## ilmenite LiNbO3, biaxially strained by +1.2% in the (10-10) plane
PBEsol results
remark: doubtful
mh* (harmonic average over directions): 1.814 m_e